First-principles data

When the (111̄) facet of monoclinic Rb₂DyP₅O₁₅ (Cc, No. 9) is calculated with DFT (r2SCAN), the γ_surf is 0.6 J m-2. We ran DFT (PBEsol) on monoclinic Sc₆Te₂S (P2₁/c, No. 14) and found that its ρ(300 K) for 8 nm × 8 nm wire is 192.5 μΩ-cm. When In3PTe3 (Pmn21) (start: HSE06, carriers: holes) is calculated with G₀W₀@HSE06, with spin-orbit coupling where it matters, averaged at 300 K, over all directions, the G₀W₀ mean hole effective mass m_h* is 0.46 m0. When orthorhombic Ta₂Pd₃Se₈ (Pbam, No. 55) is calculated with strained cells' stresses (r2SCAN+rVV10), the AMSET input longitudinal modulus is 62 GPa. When orthorhombic Gd₃ScO₆ (Cmc2₁, No. 36) is calculated with r2SCAN+rVV10 (remark: without LO-TO splitting), the top zone-centre optical mode is 645 cm^-1. We ran DFT (r2SCAN) on orthorhombic SrCaZn (Pnma, No. 62) and found that its heat of formation is -0.1 eV atom⁻¹. When wurtzite MgTe (P63mc) is calculated with DD-r2SCANH with spin-orbit coupling, the smallest vertical gap relative to the band gap E_g, both from DD-r2SCANH is 0.00 eV. When ScIn3S6 (R3) is calculated with Boltzmann equation in the hybrid HSE06, the relative weight of the Wigner coherence term in κ_lat at 300 K (BTE with the HSE06 hybrid functional) is 10.00 %, the lattice thermal conductivity anisotropy ratio κ_max/κ_min at 300 K (BTE, HSE06) is 1.19, the phonon thermal conductivity κ_ph at 300 K in the direction of poorest heat conduction, calculated with HSE06 is 2.42 W/(m·K), the avg. phonon linewidth/frequency (300 K, BTE, HSE06) is 3.28 % and the HSE06-BTE ⟨κ_l⟩ at 300 K is 2.57 W/(m·K). When tetragonal Hf₃SiO₈ (I4̄2m, No. 121) is calculated with an optimally tuned hybrid (PBE-based), the optimally tuned short-range exact-exchange fraction is 26.8 % and the spread Ω of the Wannier function used in the optimal tuning is 1.11 Å². When orthorhombic CuSbSe (Pmn2₁, No. 31) is calculated with DFT (r2SCAN), the total magnetic moment per atom is 0.0 Bohr magnetons per atom. We ran DFT (r2SCAN) on LaIrPO (P4/nmm) and found that its mean atomic volume is 17 A^3/atom. When rhombohedral Rb₂Ba(CO₃)₂ (R3̄m, No. 166) is calculated with r2SCAN+rVV10, the mean atomic volume is 17 A^3/atom. In experiments on CaSiO3 (P-1), the density is 2.912 g/cm³ (α). We ran DFT (r2SCAN) on wollastonite (monocalcium silicate) (P1̄, No. 2) and found that its density is 2.91 g/cm3, its E_hull (compound itself excluded from the hull) is -28 meV per atom and its crystal binding energy relative to isolated atoms is 6.33 eV atom⁻¹. We ran hybrid DFT (HSE06) on trigonal CaBe₂As₂ (P3̄m1, No. 164) and found that its calculated band gap is 1.2 eV. Experiment gives Ca3Ga2P4 (C2/c) a density of 3.174 g/cm³ (monoclinic, single crystal, 200 K, X-ray density). When Ca3Ga2P4 (C2/c) is calculated with DFT (r2SCAN), the density is 3.18 g/cm3, the E_hull (compound itself excluded from the hull) is -3 meV per atom and the crystal binding energy relative to isolated atoms is 3.88 eV atom⁻¹. We ran DFT (r2SCAN) on triclinic Pd₁₃Se₂ (P1̄, No. 2) and found that its bulk elastic modulus is 139 GPa. We ran DFT (r2SCAN) on the (101̄0) facet of hexagonal Y₃CuAl₃Si₂ (P6̄2m, No. 189) and found that its WF is 2.9 eV. When monoclinic Cs₆GaSb₃ (P2₁/m, No. 11) is calculated with DFT (r2SCAN), the density is 4.53 g/cm3, the E_hull (compound itself excluded from the hull) is -53 meV per atom and the crystal binding energy relative to isolated atoms is 2.06 eV atom⁻¹. When monoclinic W₃Al₈ (C2/m, No. 12) is calculated with DFT (r2SCAN), the bulk elastic modulus is 164 GPa. When tetragonal NbNi₅Cu₂ (I4/mmm, No. 139) is calculated with OFR2, the heat of formation is 0.0 eV atom⁻¹. When triclinic La₄Ce₇O₂₀ (P1̄, No. 2) is calculated with r2SCAN, of the electrons alone, at long wavelengths, the birefringence δ is 0.051 and the index of refraction is 2.369. We ran DFT (r2SCAN) on the (151) facet of orthorhombic PrTl₂ (Cmmm, No. 65) and found that its WF is 3.3 eV. We ran HSE06 with 10% exact exchange on orthorhombic Sr₂CuCoN₂ (Pmmm, No. 47) (share: 10) and found that its E_g (HSE06, α = 10%) is 0.00 eV. When tetragonal ordered Mg₀.₅Hg₀.₅S (P4̄m2, No. 115) is calculated with r2SCAN+rVV10, the density is 5.01 g/cm3, the E_hull (compound itself excluded from the hull) is 57 meV per atom and the crystal binding energy relative to isolated atoms is 3.09 eV atom⁻¹. When Ba2LaRuO6 (C2/m) is calculated with r2SCAN, with HSE06's ε∞, the maximum zone-center phonon frequency with LO-TO splitting is 741 cm^-1 and the birefringence Δn at zero frequency is 0.407. We ran hybrid DFT (HSE06) on monoclinic Bi₆TiO₈(PO₄)₂ (C2, No. 5) and found that its calculated smallest direct gap is 4.07 eV. We ran DFT (r2SCAN) on rhombohedral MnPtF₆ (R3̄, No. 148) and found that its ω_max(Γ) without LO-TO splitting is 548 cm^-1, its fraction of the total IR intensity in the strongest line is 49 %, its IR intensity of the strongest mode is 1063 km/mol per formula unit, its total IR intensity per unit volume is 20.34 km/mol per Å³ and its strongest IR peak wavenumber is 546 cm^-1. We ran DFT (r2SCAN) on Pt2NiGe (P4/mmm) and found that its shear modulus is 75 GPa and its E-modulus is 201 GPa. We ran DFT (r2SCAN) on tetragonal LaRhPdGe₂ (P4/nmm, No. 129) and found that its total magnetic moment per atom is 0.0 Bohr magnetons per atom. We ran DD-RSH-CAM with spin-orbit coupling on BaSc2F8 (C2/m) and found that its calculated energy by which the lowest direct gap exceeds the band gap with the DD-RSH-CAM functional is 0.05 eV. When Ga2Ge2Se5 (Pna21) is calculated with DFT (r2SCAN), the mean atomic volume is 26 A^3/atom. When orthorhombic titanium(IV) oxide (Imma, No. 74) is calculated with DFT (r2SCAN), the total magnetic moment per atom is 0.0 Bohr magnetons per atom.